Computed values

the gas-phase ligand exchange Ru(C2H5)Cp(CO)2 + SiH2Cl2 → RuCpCl(CO)2 + SiH2ClCH2CH3 by PBE0-D3(BJ)//ωB97X-D3(BJ) (remark: not checked against measurements) → H(products) − H(reactants) at 298 K -5.0 kJ/mol
Si4O5N2 layer on the (001) surface of silicon, O atom (bonded to 2 Si at 1.61 to 1.65 Å with an angle of 140°; 3.2 Å from the defect's centre; 0.5 Å into the amorphous Si4O5N2 from the interface) at interstitial H (charge -1; 0.7 Å into the Si from the interface) in a stack by PBEsol ΔSCF on HSE06 geometries (remark: atoms' shifts narrowly missed their lab check; one small model of the interface) → O 1s binding energy shift relative to the average inside the defect-free amorphous Si4O5N2 -1.09 eV, initial-state contribution to the O 1s core-level shift relative to the mean line position inside defect-free amorphous Si4O5N2 -0.28 eV, O 1s binding energy shift arising from final-state effects, relative to the average line inside the amorphous Si4O5N2 in the absence of the defect -0.81 eV
amorphous Ta2O5 with 4.7×10¹⁴ OH/cm², reaction [C5H13O2Si]* + Ru(tmm)(CO)3 → [C5H13O2Si]Ru(tmm)(CO)2* + CO (Ru(tmm)(CO)3 = tricarbonyl(trimethylenemethane)ruthenium) at a full inhibitor layer of trimethoxy(propyl)silane (bound by Si(nPr)(OMe)3 + H* → SiC5H13O2* + CH4O; 1.6 per nm²), less one molecule per cell,, 1.27 nm² cell, gas at 10 Pa by transition-state theory on optB88-vdW//r2SCAN+rVV10 (remark: not checked against measurements; an unconfirmed saddle; one patch of a glass that a learned potential made; the slab has a lower form; with estimated vibrations) → log10(k/s⁻¹) from the adsorbed state at 250 °C -5.4
InGaZnO4 in a low-density amorphous state at 5.24 g/cm³, In atom (with a share of the trapped electrons; neighbours O at 2.27, 2.41 and 2.46 Å; nearest metal Ga at 3.30 Å; 2.51 Å from the defect) at interstitial H (charge -1; as a hydroxyl; nearest metals Zn at 2.5 Å, In at 2.5 Å, In at 2.6 Å, Zn at 2.6 Å and In at 3.6 Å) by HSE06 ΔSCF on r2SCAN geometries (remark: not checked against measurements; a learned potential made the glass; metals trap two of the electrons, and in HSE06 such forms are almost never as stable as charge +1; includes a lasting rearrangement of the glass; without the cell's charged background, about 0.2 eV higher per unit of positive charge) → XPS chemical shift ΔEb of the In 3d level relative to its mean in the defect-free film -0.26 eV
amorphous SiOCN with 11% H (modelled as Si40O40N18C10H14), reaction Si-N + H2 → Si-H + H-N of one molecule with one Si-N bond, at one 1.75 Å bond picked for a low product, with the attacked Si bonded to 2 O and 2 N, and the leaving N to 3 Si at angles of 125° and 126° to the bond, with the molecule beside it, before it reacts by r2SCAN+rVV10 (remark: the glass is a bond-switching model) → distance between the attacked Si and the leaving N 1.75 angstrom, distance of the molecule's attacking hydrogen atom from the attacked silicon atom 4.06 angstrom, H(attacking)–H(transferred) distance 0.75 angstrom, d(N_leaving–H_transferred) 3.33 angstrom
single Pd atom on freestanding graphene containing a C monovacancy at 6% biaxial tension, where it lands, in a periodic sheet of 71 atoms by r2SCAN+rVV10 → electron work function at the surface on the atom's side 4.44 eV
one Y atom on a perfect, vacancy-free 1T-SnS2 ML sheet (freestanding) by HSE06+rVV10 on r2SCAN+rVV10 geometries (remark: the same calculation in r2SCAN+rVV10 missed its lab check; a lower path may be missing; may not be converged) → transition-state energy for penetration relative to the free atom -3.79 eV
bare TiN(100) slab, reaction MoCl5 → MoCl4* + Cl* at a full inhibitor layer of butanethiol (bound by BuSH → C4H9S* + ½ H2; 5.6 per nm²), less one molecule per cell,, 1.78 nm² cell, gas at 10 Pa by transition-state theory on r2SCAN+rVV10 (remark: not checked against measurements; from a constrained structure, not a true saddle; other bonds change too; the adsorbed precursor is ionized, so this holds only at about one per cell; the inhibitors move aside, over an unknown barrier; the reference layer relaxed to a lower form; the top may be a constrained point on the way into the layer; with estimated vibrations) → log10 of the first-order pre-exponential factor for reaction of the adsorbed species in s⁻¹ at 400 °C 12.2, log10(k/s⁻¹) from the adsorbed state at 400 °C 2.7